First-principles data

Formula & System & Theory & Remark & Enthalpy of the singlet transition state relative to the separated reactants at 298 K [kJ mol⁻¹] \\
\hline
gas-phase reaction MoOF4 + HOSiH2OSiH2OH → Mo(OSiH2OSiH2OH)(OH)F4 & path: proton relay through the neighboring OH; second reactant: a molecular model of a pair of neighbouring silanols; surface modeled: silica & PW6B95-D3(BJ)//ωB97X-D3(BJ) & not checked against measurements; the direct proton transfer may be lower & 43.2 \\